Computed values

Na3RuO4 [C2/m, #12] (at 600 K) was studied in r2SCAN, where its a-axis lattice thermal conductivity equals 1.4 W/m·K, its κ_L,b equals 1.2 W/m·K and its phonon thermal conductivity parallel to c equals 1.4 W/m·K. CaLa2MoO6 [P21/c, #14] was studied in r²SCAN+U and HSE06, where its frequency of the highest polar LO mode equals 657 cm-1. Within r2SCAN, BiB3O6 [Pca21, #29] (at 300 K) is found to have a lattice thermal conductivity κ_L of 5.1 W/m·K, a lattice contribution to thermal conductivity in the isotopically pure limit of 5.2 W/m·K, a lattice thermal conductivity at a grain size of 100 nm of 4.1 W/m·K, a lattice contribution to the thermal diffusivity of 2.0 mm²/s, an isochoric volumetric heat capacity of 2.53 MJ/(m³ K) and a heat-capacity-weighted phonon–phonon linewidth in per cent of frequency of 1.1. Sc3CrO6 [R-3] was studied in r²SCAN+U and HSE06, where its ε_inf equals 4.13, its ionic dielectric constant equals 8.89, its refractive index equals 2.03, its birefringence δ equals 0.021, its normal-incidence reflectivity from ε_∞ equals 0.116 and its electronic polarizability equals 13.8 Å³ per formula unit. Nd3GaO6 [Cmc21, #36] (at 600 K) was studied in r2SCAN, where its lattice thermal conductivity κ_L equals 2.5 W/m·K, its lattice contribution to thermal conductivity in the isotopically pure limit equals 2.5 W/m·K, its lattice thermal conductivity at a grain size of 100 nm equals 1.9 W/m·K, its lattice contribution to the thermal diffusivity equals 0.95 mm²/s, its isochoric volumetric heat capacity equals 2.62 MJ/(m³ K) and its heat-capacity-weighted phonon–phonon linewidth in per cent of frequency equals 4.6. Within r²SCAN+rVV10, Rb2CoFeS4 [Fddd, #70] (at 300 K) (remark: These force constants put the top of the spectrum at 394 cm⁻¹, where frozen waves give 440, so the fit is doubtful) is found to have a frequency ω at which the normalized cumulative κ_L of 100 nm grains reaches 50% of 52 cm-1 and a frequency ω at which the normalized cumulative κ_L of 100 nm grains reaches 90% of 185 cm-1. TiSe3 [P21/m, #11] (at 300 K) was studied in r²SCAN+rVV10, where its cubic-to-harmonic force ratio in percent at classical thermal displacements equals 19, its percentage share of four-phonon interactions in the scattering of heat-conducting phonons equals 13 and its coherences' conductivity κ_C as a percentage of total lattice thermal conductivity equals 3. Electrons in matlockite-type SrClF [P4/nmm] was studied in HSE06 + SOC, where its thermopower at 300 K for a doping level of 1e+18 cm⁻³ equals -420 μV/K, its thermopower at 300 K for a doping level of 1e+19 cm⁻³ equals -228 μV/K and its thermopower at 300 K for a doping level of 1e+20 cm⁻³ equals -76 μV/K.